First-principles data

With r2SCAN+rVV10, we obtain for TlCrTe2 (P-3m1, trigonal) a Cr-site μ_spin magnitude (incl. SOC) of 3.26 Bohr magnetons.
Calculations on Pd14PtIn (Amm2, orthorhombic) with r²SCAN yield a Pt-site μ_spin magnitude (incl. SOC) of 0.20 Bohr magnetons and a total spin magnetization with SOC of 3.28 μB per formula unit.
Calculations on MgPuF5 (C2/c, monoclinic) with r2SCAN+U yield a Pu-site μ_spin magnitude (incl. SOC) of 4.20 Bohr magnetons.
Calculations on RbNp(AsO4)2 (R-3, rhombohedral) with r2SCAN+U yield a Np-site μ_spin magnitude (incl. SOC) of 1.75 Bohr magnetons and a total spin magnetization with SOC of 1.90 μB per formula unit.
Calculations on GdAuSi (P63/mmc, hexagonal) with r²SCAN yield a Gd-site μ_spin magnitude (incl. SOC) of 7.10 Bohr magnetons and a total spin magnetization with SOC of 7.23 μB per formula unit.
Calculations on Tl3Y2PuSe6 (C2/m, monoclinic) with r2SCAN+rVV10 yield a Pu-site μ_spin magnitude (incl. SOC) of 4.64 Bohr magnetons and a total spin magnetization with SOC of 4.86 μB per formula unit.
Calculations on ScZr2Pt (Immm, orthorhombic) with r²SCAN yield a Zr-site μ_spin magnitude (incl. SOC) of 0.21 Bohr magnetons.
Calculations on K3LiOs2O9 (P63/mmc, hexagonal) with r²SCAN yield an Os-site μ_spin magnitude (incl. SOC) of 0.36 Bohr magnetons and a total spin magnetization with SOC of 1.89 μB per formula unit.
With r2SCAN+U+rVV10, we obtain for FrMoBr6 (C2/c, monoclinic) a Mo-site μ_spin magnitude (incl. SOC) of 1.10 Bohr magnetons and a total spin magnetization with SOC of 1.02 μB per formula unit.
Calculations on BaZnAm2O5 (I4/mcm, tetragonal) with r²SCAN yield an Am-site μ_spin magnitude (incl. SOC) of 5.16 Bohr magnetons and a total spin magnetization with SOC of 11.66 μB per formula unit.
With r²SCAN, we obtain for K2Na2NpO4 (C2/m, monoclinic) a Np-site μ_spin magnitude (incl. SOC) of 2.42 Bohr magnetons.
With r²SCAN, we obtain for Mn2Au8In (C2/m, monoclinic) a Mn-site μ_spin magnitude (incl. SOC) of 4.26 Bohr magnetons.
With r²SCAN, we obtain for Co2AuAl3 (P4/mmm, tetragonal) a Co-site μ_spin magnitude (incl. SOC) of 0.91 Bohr magnetons and a total spin magnetization with SOC of 1.49 μB per formula unit.
Calculations on GdPtSb (F-43m) with r²SCAN yield a Gd-site μ_spin magnitude (incl. SOC) of 7.01 Bohr magnetons.
With r2SCAN+U+rVV10, we obtain for TlMnBr3 (Pnma, orthorhombic) a Mn-site μ_spin magnitude (incl. SOC) of 4.52 Bohr magnetons.
Calculations on NaCu2SnF8 (Cmmm) with r2SCAN+U yield a Cu-site μ_spin magnitude (incl. SOC) of 0.42 Bohr magnetons and a total spin magnetization with SOC of 0.99 μB per formula unit.
Calculations on NaLiNpO4 (Imma, orthorhombic) with r2SCAN+U yield a Np-site μ_spin magnitude (incl. SOC) of 0.85 Bohr magnetons.
With r²SCAN, we obtain for Y2CoNiSn4 (Pm, monoclinic) a Co-site μ_spin magnitude (incl. SOC) of 1.20 Bohr magnetons.
Calculations on Cs2Ac2US6 (C2/m, monoclinic) with r2SCAN+rVV10 yield a U-site μ_spin magnitude (incl. SOC) of 1.78 Bohr magnetons and a total spin magnetization with SOC of 1.89 μB per formula unit.
Calculations on FePaAsO5 (C2/c, monoclinic) with r2SCAN+U yield a Fe-site μ_spin magnitude (incl. SOC) of 3.27 Bohr magnetons.
Calculations on Cs2Y2PaSe6 (C2/m) with r2SCAN+rVV10 yield a Pa-site μ_spin magnitude (incl. SOC) of 0.88 Bohr magnetons and a total spin magnetization with SOC of 0.93 μB per formula unit.
With r2SCAN+U+rVV10, we obtain for Cs2TlVI6 (C2/m) a V-site μ_spin magnitude (incl. SOC) of 2.03 Bohr magnetons.
With r2SCAN+U, we obtain for CaGaNpCl6 (P-31c, trigonal) a Np-site μ_spin magnitude (incl. SOC) of 3.57 Bohr magnetons and a total spin magnetization with SOC of 3.88 μB per formula unit.
With r²SCAN, we obtain for Nb2Co3Pt2 (C2/m, monoclinic) a Nb-site μ_spin magnitude (incl. SOC) of 0.23 Bohr magnetons and a total spin magnetization with SOC of 2.74 μB per formula unit.